Simulation summary

Task: estimate the hybrid DFT (HSE06) result for LiSiON (space group Pca21).
Answer: computed minimum direct band gap 7.20 eV and computed fundamental gap including spin–orbit effects 7.14 eV

Q: What does DFT (r2SCAN) give for Cu4Au4Zn (space group I4/mmm)?
A: The R at λ = 450 nm is 50 %, the R at λ = 550 nm is 65 %, the R at λ = 633 nm is 81 % and the R at λ = 650 nm is 83 %.

Task: estimate the DFT (r2SCAN) result for Lu2OsPd (space group P4/mmm).
Answer: number of 4d electrons per palladium atom in filled states 9.3 and palladium 4d band centre (filled states only, Fermi level at zero) -3.53 eV

Q: What does r²SCAN+rVV10 give for RbPu2Br7 (space group Cmmm, no. 65)?
A: The absolute value of the spin moment μS at the Pu site (SOC included) is 4.61 μ_B.

Q: What does DFT (r2SCAN) give for Cu2CdGeSe2S2 (space group C2, no. 5)?
A: The n-type DOS effective mass is 0.095 m0, the NC (300 K) is 7.4e+17 per cm³, the energy of the next conduction band above the lowest one is 1.57 eV, the hole mass is 0.80 m0, the m*_DOS,h is 1.4 m0 and the VB effective density of states at 300 K is 4.2e+19 per cm³.

Q: What does DFT (r2SCAN) give for V3Ru4Ge (space group R-3m, no. 166)?
A: The mean Bader effective charge QB of V is 1.12 e, the mean Bader effective charge QB of Ru is -0.88 e and the mean Bader effective charge QB of Ge is 0.15 e.

Q: What does r²SCAN shifted to the HSE06 gap give for ZnTaNbO6 (space group P-31c, no. 163)?
A: The direct absorption onset at α = 1 μm⁻¹ is 4.85 eV, the computed optical absorption onset relative to Eg is 0.37 eV, the direct absorption onset at α = 10 μm⁻¹ is 5.08 eV, the optical absorption coefficient for vertical transitions at a wavelength of 589 nm is 0.00 per μm and the ideal PCE at 0.5 μm absorber thickness (direct transitions only) is 0.0 %.

Q: What does r²SCAN+rVV10 give for K3ZrSe3 (space group C2/m, no. 12)?
A: The conduction-band effective mass is 0.57 m0.

Q: What does hybrid DFT (HSE06) give for AgSe (space group P-1, no. 2)?
A: The computed bandgap is 0.63 eV.

Q: What does DFT (r2SCAN) give for Ba2Pt6SiAs (space group R-3m)?
A: The L* value is 74, the redness (a*) is 0.00, the color parameter b* is -1 and the chroma in the CIE L*a*b* colour space is 1.

Q: What does DFT (r2SCAN) give for D019 TiCo3 (space group P63/mmc, no. 194)?
A: The interband ε2 at 3 eV is 24 and the interband ε2 at 5 eV is 9.3.

Q: What does DFT (r2SCAN) give for Na2BaCd2Sn2 (space group R-3m)?
A: The unscreened free-electron (Drude) plasma energy is 1.64 eV, the smallest principal Drude plasma energy ħω_p is 1.26 eV, the lowest plasmon energy is 9.74 eV, the solar absorptance at zero transmittance is 54 %, the visible light transmittance of a 10 nm film is 26 % and the width of the hyperbolic frequency range is 0.00 eV.

Q: What does DFT (r2SCAN) give for Ba2Rh4Sn3Bi (space group P-4m2, no. 115)?
A: The ρλ product along the least favorable axis is 91.6 ×10⁻¹⁶ Ω m² and the transport spin polarization is 9 %.

Task: estimate the DFT (r2SCAN) result for Li2La3CmSb2O12 (space group P1, no. 1).
Answer: number of 2p electrons per oxygen atom in filled states 4.9 and band center ε_2p − E_VBM of occupied O states -2.10 eV

Q: What does r²SCAN+U give for CuMnNp2O8 (space group P-1, no. 2)?
A: The dNN(Mn–O) is 1.88 Å, the dNN(Cu–O) is 1.90 Å and the dNN(Np–O) is 1.94 Å.

Q: What does DFT (r2SCAN) give for PtAuZn4 (space group C2/m, no. 12)?
A: The N(EF) is 0.31 per eV per atom.